| compound | space group | method | remark | result |
|---|---|---|---|---|
| monoclinic K4V2O5Se2 | C2/m | DFT (r2SCAN) | - | ΔE(VB1–VB2) 0.25 eV |
| tetragonal Ag2SiP2 | I-42d | DFT (r2SCAN) | - | average QTAIM atomic volume of Ag 19.4 Å3; average QTAIM atomic volume of Si 8.3 Å3; average QTAIM atomic volume of P 22.3 Å3 |
| tetragonal MgIn2Ge | P4/mmm | DFT (r2SCAN) | - | enthalpy of formation 0.05 eV per atom |
| hexagonal Sr5V3O13 | P63/m | DFT (r2SCAN) | - | single-crystal elastic constant C11 112 GPa; single-crystal elastic constant C12 45.6 GPa; single-crystal elastic constant C13 52.1 GPa; single-crystal elastic constant C33 151 GPa; single-crystal elastic constant C44 27.1 GPa |
| Ca2YSbO6 | R3 | DFT (r2SCAN) | - | electron effective mass m* 0.51 m_0 |
| rhombohedral CsRb4CuSb2 | R-3m | r2SCAN+rVV10 | - | enthalpy of formation -0.48 eV per atom |
| CaPdPt2Si2 | P-3m1 | DFT (r2SCAN) | - | G-modulus 45.4 GPa; Young's modulus E 121 GPa; Poisson's ratio (μ) 0.33; mass per unit volume 9.42 g cm⁻³; B 105 GPa; universal anisotropic index 1.6 |
| orthorhombic RhPdGe | Pnma | DFT (r2SCAN) | metallic, and in good metals electrons carry most of the heat | ratio of bulk to shear moduli (K/G) 3.79; longitudinal elastic wave velocity (vl) 4.76 km s⁻¹; transverse speed of sound 2.10 km s⁻¹; average elastic wave velocity vm 2.37 km s⁻¹; Debye temperature (ΘD) 289 K; amorphous limit of the lattice thermal conductivity 0.83 W/(m K) |
| orthorhombic GaSeI | Pca21 | r2SCAN+rVV10 | - | electric field gradient Vzz at I 67.7 ×10²¹ V/m²; η of the EFG at I 0.04; magnitude of e²qQ/h at the I site 1127 MHz; highest zero-field quadrupole resonance frequency of the I nuclei 338 MHz |
| cubic Dy3Ni6Si2 | Im-3m | DFT (r2SCAN) | - | N(EF) 0.26 per eV per atom |
| rhombohedral Sc8SiAs3Te4 | R-3m | DFT (r2SCAN) | - | average QTAIM atomic volume of Sc 11.8 Å3; average QTAIM atomic volume of Si 31.5 Å3; average QTAIM atomic volume of As 31.3 Å3; average QTAIM atomic volume of Te 36.9 Å3 |
| orthorhombic Rb2GaBS4 | Fddd | r2SCAN+rVV10 | - | electron effective mass along [100] 0.48 m_0; me*[010] 0.76 m_0; electron effective mass along [001] 1.8 m_0 |